{"formula": "monoclinic ZrO2(010) between TiN(001) electrodes with 5.5 more O per nm²", "case": "Zr atom (bonded to 8 O at 2.00 to 2.63 Å; bonded to the added O; 3.4 Å into the monoclinic ZrO2(010) from the electrode's outer plane) at interstitial O (1.8 Å into the monoclinic ZrO2(010) from the electrode's outer plane) in a stack", "xc": "r²SCAN ΔSCF", "remark": "atoms' shifts narrowly missed their lab check; one small model of the interface; includes a wider rearrangement of the stack; the oxide's binding energies are probably too high", "offset of the solid's Fermi-referenced Zr 3d binding energy from the vacuum-referenced Zr 3d ionization energy of gaseous ZrF4 [eV]": -9.08}